{"compound": "Au2ZnSiTe4", "space_group": "I-4", "system": "on the lattice of Ag2ZnSiTe4", "method": "PET-OMat-S (machine-learned potential)", "minimum optical phonon frequency ω_min at the Γ point (imaginary modes negative) [cm-1]": 12.63}
{"compound": "MgZnIn", "space_group": "P-62m", "method": "PET-OMAD-S (machine-learned potential)", "C44 [GPa]": 20.72, "ν (Hill average)": 0.336, "longitudinal sound speed in the polycrystalline material [km/s]": 3.679, "isotropic aggregate VS [km/s]": 1.830, "θD^el [K]": 226.3}